DFT results

We ran PBEsol on Ag3PdTa2 in Pm and found that its mean distance from Pd to its 10 nearest neighbours is 2.830 Å and its mean distance from Ag to its 10 nearest neighbours is 2.837 Å.
We ran r2SCAN on Sc4PdPt3Zn2 in Cm and found that its mean distance from Pd to its 10 nearest neighbours is 2.787 Å and its mean distance from Pt to its 10 nearest neighbours is 2.782 Å.